Compound; Space group; Method; Result
Ca3Pd4Ge4; Immm; r2SCAN; "rms displacement along one axis at 298 K (Ca) 0.106 Å; rms displacement along one axis at 298 K (Pd) 0.101 Å; rms displacement along one axis at 298 K (Ge) 0.097 Å"
monoclinic thorium dicarbide; -; r2SCAN; "rms displacement along one axis at 298 K (Th) 0.069 Å; rms displacement along one axis at 298 K (C) 0.082 Å"
Ta7GdO19; P-6c2; r2SCAN; "rms displacement along one axis at 298 K (Gd) 0.076 Å; rms displacement along one axis at 298 K (Ta) 0.064 Å; rms displacement along one axis at 298 K (O) 0.083 Å"
TaTi5C6; C2/m; r2SCAN; "rms displacement along one axis at 298 K (Ti) 0.050 Å; rms displacement along one axis at 298 K (Ta) 0.046 Å; rms displacement along one axis at 298 K (C) 0.056 Å"
IrGaCaO6; P-31c; r2SCAN; "rms displacement along one axis at 298 K (Ca) 0.091 Å; rms displacement along one axis at 298 K (Ga) 0.089 Å; rms displacement along one axis at 298 K (Ir) 0.072 Å; rms displacement along one axis at 298 K (O) 0.093 Å"
ThSiO4; I41/amd; r2SCAN; "rms displacement along one axis at 298 K (Th) 0.060 Å; rms displacement along one axis at 298 K (Si) 0.062 Å; rms displacement along one axis at 298 K (O) 0.084 Å"
SnSi2S6; C2/c; r2SCAN; "rms displacement along one axis at 298 K (Sn) 0.110 Å; rms displacement along one axis at 298 K (Si) 0.100 Å; rms displacement along one axis at 298 K (S) 0.127 Å"
Ag2HgSI2; Cmc21; r2SCAN+rVV10; "rms displacement along one axis at 298 K (Ag) 0.247 Å; rms displacement along one axis at 298 K (Hg) 0.187 Å; rms displacement along one axis at 298 K (S) 0.177 Å; rms displacement along one axis at 298 K (I) 0.191 Å"